Simulation summary

Within ωB97M-V//r2SCAN+rVV10, the reaction MoO2Cl2 → MoO2Cl* + Cl* at a full inhibitor layer of butanethiol (bound by BuSH + F* → C4H9S* + HF; 4.2 per nm²), less one molecule per cell, on amorphous HfO2 with a surface F density of 6.7 nm⁻² (1.19 nm² cell) (remark: not checked against measurements; one patch of a glass that a learned potential made; other bonds change too; the slab has a lower form) is found to have a final-state energy with products adsorbed, relative to reactants at infinite separation of -1.10 eV.
Within transition-state theory on optB88-vdW//r2SCAN+rVV10, the reaction F* + MoO2Cl2 → MoO2FCl2* (bound by one of its O in the place of that F) on TiN(111) surface with 1 ML of F at the lattice positions of the next N layer (0.93 nm² cell, gas at 10 Pa) (remark: r2SCAN+rVV10 missed its lab check on sticking probabilities; a higher saddle may lie on the way; includes a rearrangement of the surface; other bonds change too; the product can fall back, so it assumes a further step that takes 1 s; the saddle may be that of another motion) is found to have a log10(r_net / s⁻¹) per site at 150 °C, competing reactions neglected of 0.1, a log10(r_net / s⁻¹) per site at 250 °C, competing reactions neglected of -2.4, a log10(r_net / s⁻¹) per site at 350 °C, competing reactions neglected of -4.1 and a log10(r_net / s⁻¹) per site at 450 °C, competing reactions neglected of -5.3.
Within optB88-vdW//r2SCAN+rVV10, the reaction [C2H3O2]* + Mo(MeCp)(CO)2(NO) → [C2H3O2]Mo(MeCp)(CO)(NO)* + CO (Mo(MeCp)(CO)2(NO) = dicarbonyl(methylcyclopentadienyl)(nitrosyl)molybdenum) at a full inhibitor layer of acetic acid (bound by AcOH + OH* → C2H3O2* + H2O; 3.4 per nm²), less one molecule per cell, on non-crystalline SiO2 with 4.1 surface OH groups per square nanometer (1.45 nm² cell) (remark: not checked against measurements; one patch of a glass that a learned potential made; the slab has a lower form) is found to have a final-state energy with products adsorbed, relative to reactants at infinite separation of 0.56 eV.